Simulation summary

Compound & Space group & Case & Functional & Remark & Result \\
\hline
Pd3Au2Al & Cmmm & (010) surface, 12.4 Å film & r2SCAN+SOC & doubtful: it includes the strain energy of another functional's geometry & surface energy 1.56 J/m² \\
Co2AgAl & P3m1 & (11-20) surface, 4.0 Å film & r2SCAN+rVV10 & - & work function 4.43 eV \\
Y$_{3}$AgPd$_{2}$Si$_{2}$Ge & Amm2 & - & PET-OMat-S (machine-learned potential) & - & transverse speed of sound in a polycrystal 2.581 km/s; elastic Debye temperature 318.5 K \\
RbCu$_{2}$VS$_{4}$ & Ama2 & Cl dopant on a S site (next to 2 Cu and 1 V), 1 in every 16 substituted & DFT-PBEsol & - & substitution energy 0.47 eV \\